First-principles data

1. hexagonal InN(101̄0) deposited on orthorhombic LaYO₃(110): r²SCAN+rVV10 work of separation 1.46 J/m², shortest distance across 2.16 Å, interface dipole 2.56 eV
2. perovskite YScO₃(100) deposited on rock-salt KF(100): r²SCAN+rVV10 work of separation 0.706 J/m², shortest distance across 2.13 Å, interface dipole 2.61 eV
3. α-Pt₂Si(100) deposited on cubic La(100): r²SCAN+rVV10 work of separation 3.45 J/m², shortest distance across 2.97 Å, contact potential 2.54 eV
4. Pb(111)/SnO2-terminated cubic perovskite-structured BaSnO₃(001) stack: r²SCAN+rVV10 (remark: this method failed a lab check: a work of adhesion's change between two substrates) work of separation 0.860 J/m², work of adhesion (at most twice the metal's surface energy) 0.856 J/m², contact angle 32.9 degrees
5. I4/mmm In(001) on Pm-3m MgAu(100), fit 4: r²SCAN+rVV10 work of separation 1.65 J/m², shortest distance across 2.70 Å, contact potential -0.886 eV
6. Bi(0001) on Sn-ended Ti2SnC(0001) (211 MAX structure): r²SCAN+rVV10 work of separation 0.670 J/m², contact angle 0 degrees, spacing 2.91 Å
7. rock-salt ThSe(100) deposited on rhombohedral LaCuO₂(011̄2): r²SCAN+rVV10 (remark: this method failed a lab check: work of separation) work of separation 0.816 J/m²
8. I4/mmm Pt2Si(101) on Im-3m W(110): r²SCAN+rVV10 work of separation 3.85 J/m², shortest distance across 2.56 Å, contact potential 0.0953 eV
9. cubic Fe(110) deposited on α-V₂C(110): r²SCAN+rVV10 work of separation 4.72 J/m², shortest distance across 2.12 Å, contact potential 0.957 eV
10. orthorhombic LaScO₃(100) deposited on cubic BP(110): r²SCAN+rVV10 work of separation 1.81 J/m², shortest distance across 1.47 Å, interface dipole -2.12 eV
11. Fm-3m Cu(100) on C2/m Al2O3(100): r²SCAN+rVV10 (remark: this method failed a lab check: work of separation) work of separation 0.624 J/m²
12. cubic ZrN(100) deposited on orthorhombic NbB(010): r²SCAN+rVV10 work of separation 5.59 J/m², shortest distance across 2.21 Å, contact potential -1.94 eV
13. Cr(110)/rock salt-structured LiF(001) stack: r²SCAN+rVV10 (remark: this method failed a lab check: a work of adhesion's change between two substrates) work of separation 0.340 J/m², work of adhesion (at most twice the metal's surface energy) 0.344 J/m², contact angle 153 degrees
14. monoclinic Ga₄GeO₈(201̄) deposited on hexagonal PbI₂(0001) [4H polytype]: r²SCAN+rVV10 work of separation 0.213 J/m², shortest distance across 2.61 Å, interface dipole 0.151 eV
15. R-3m SrZrN2(10-14) on Fm-3m GeTe(110): r²SCAN+rVV10 work of separation 0.929 J/m², shortest distance across 1.81 Å, interface dipole -2.07 eV
16. Fm-3m Al(111) on P-62m Pd2Si(11-21): r²SCAN+rVV10 work of separation 2.61 J/m², shortest distance across 2.49 Å, contact potential -1.01 eV
17. rhombohedral Te₄O₉(0001) deposited on hexagonal MoTe₂(0001): r²SCAN+rVV10 work of separation 0.314 J/m², shortest distance across 3.44 Å, interface dipole 0.0157 eV
18. rhombohedral InSe(0001) deposited on tetragonal CdZnTe₂(100) [zincblende (110)]: r²SCAN+rVV10 work of separation 0.172 J/m², shortest distance across 3.60 Å, interface dipole -0.00279 eV
19. hexagonal Hf(0001) deposited on hexagonal LiO(0001): r²SCAN+rVV10 (remark: this method failed a lab check: work of separation) work of separation 10.8 J/m²
20. Pm-3m BaZrO3(110) on Fm-3m PbF2(110), fit 2: r²SCAN+rVV10 work of separation 1.36 J/m², shortest distance across 2.14 Å, interface dipole 0.994 eV
21. cubic GaAs(110) deposited on cubic HfO₂(110): r²SCAN+rVV10 work of separation 0.773 J/m², shortest distance across 1.85 Å, interface dipole 1.80 eV
22. I4/mmm Pt2Si(112) on P21/c LaTaO4(100): r²SCAN+rVV10 (remark: this method failed a lab check: work of separation) work of separation 1.31 J/m²
23. hexagonal TaSi₂(101̄0) deposited on tetragonal CaO₂(001): r²SCAN+rVV10 (remark: this method failed a lab check: work of separation) work of separation 6.67 J/m²
24. hexagonal Zr(101̄1) deposited on orthorhombic As₂SO₆(001): r²SCAN+rVV10 (remark: this method failed a lab check: work of separation) work of separation 5.30 J/m²